Simulation summary

DFT-PBEsol predicts that the calcium platinum silicide CaPtSi (#62) (r²SCAN meta-GGA geometry, axes labelled c, a, b from longest to shortest) has a ⟨v$_F$⟩ of 5.39 ×10⁵ m/s.
transition-state theory on optB88-vdW//r²SCAN+rVV10 gives the reaction HfCp(NMe2)3 → Hf(C5H5)(NMe2)2* + NMe2* (HfCp(NMe2)3 = (cyclopentadienyl)tris(dimethylamido)hafnium) at a full inhibitor layer of acetylacetone (enol) (bound by Hacac → C5H7O2* + ½ H2; 2.5 per nm²), less one molecule per cell, on clean Ru(0001) (1.57 nm² slab cell, gas phase at 10 Pa) (remark: not checked against measurements; from a constrained structure, not a true saddle; the product can fall back, so it assumes a further step that takes 1 s; with estimated vibrations) a log10 of the site-normalised net rate (s⁻¹) at 150 °C, parallel reactions not considered of -20.1, a log10 of the site-normalised net rate (s⁻¹) at 250 °C, parallel reactions not considered of -20.2 and a log10 of the site-normalised net rate (s⁻¹) at 350 °C, parallel reactions not considered of -20.2.
transition-state theory on r²SCAN+rVV10 gives the reaction O-H* + HfCl4 → O-HfCl3* + HCl at a full inhibitor layer of acetic acid (bound by AcOH + OH* → C2H3O2* + H2O; 4.1 per nm²), less one molecule per cell, on OH-terminated amorphous TiO$_2$ (4.1 OH nm⁻²) (1.46 nm² slab cell, gas phase at 10 Pa) (remark: not checked against measurements; one patch of a glass that a learned potential made; with estimated vibrations) an Arrhenius activation energy for reaction from the adsorbed state (250 °C) of 0.56 eV, a log10 of the forward prefactor in s⁻¹ at 250 °C, with the adsorbed state as the initial state of 13.1, a log10 of the forward rate constant from the adsorbed state (s⁻¹) at 250 °C of 7.7, a log10 of the rate constant of the reverse reaction in s⁻¹ at 250 °C of 12.4, a k$_B$ T² d ln k$_{des}$/dT for the gaseous product at 250 °C of 0.29 eV and a log10(ν$_{des}$ / s⁻¹) of the gaseous product at 250 °C of 15.8.
RPBE gives the fcc Cu(111) / bcc Mo(001) junction (stacking from bottom to top, 9:5 coincidence cell, strain ≤ 1.1%, close-packed rows rotated by 16° from one crystal to the next) (remark: the same calculation in r2SCAN missed its lab check; an idealized interface) a work of adhesion between the lower Cu and the upper Mo of 2.63 J m-2.